Calculated properties

[ωB97M-V//PBE0-D3(BJ)] gas-phase reaction Ga(MeCp)3 → Ga(MeCp)2 + MeCp (remark: not checked against measurements): bond dissociation enthalpy at 298 K = 237.7 kJ mol⁻¹, reaction free energy at 298 K and 1 bar = 175 kJ mol⁻¹, reaction free energy at 500 K and 1 bar = 130 kJ mol⁻¹, reaction free energy at 700 K and 1 bar = 84 kJ mol⁻¹